Simulation summary

The reaction [C2H3O2]* + Ru(tmm)(CO)3 → [C2H3O2]Ru(tmm)(CO)2* + CO (Ru(tmm)(CO)3 = tricarbonyl(trimethylenemethane)ruthenium) at a full inhibitor layer of acetic acid (bound by AcOH + OH* → C2H3O2* + H2O; 3.4 per nm²) on amorphous SiO2 with 4.1 OH/nm² (1.45 nm² surface unit cell) was studied in HSE06-D3(BJ)//r²SCAN+rVV10 (remark: not checked against measurements; an unconfirmed saddle; one patch of a glass that a learned potential made; the slab has a lower form), where its transition-state energy (relative to the separated reactants) equals 1.24 eV and its activation barrier (from the adsorbed state) equals 1.89 eV.